Computed values

hexagonal YBa (P-6m2, hexagonal)
functional: HSEsol
DOS within ~0.2 eV of EF: 1.485 states/eV per atom
mean carrier speed at the Fermi energy: 2.165 10⁵ m/s

tetragonal CuAg2 (P4/nmm, tetragonal)
functional: r²SCAN
theoretical bandgap: 0.00 eV

monoclinic Ag2Au2CaBa (C2/m, monoclinic)
functional: r2SCAN+D4
DOS within ~0.4 eV of EF: 0.342 states/eV per atom

Sc3GaN4 (Cmmm), -1% biaxial strain in the (010) plane
functional: r²SCAN
remark: without LO-TO splitting
highest Γ-point phonon frequency: 693 cm⁻¹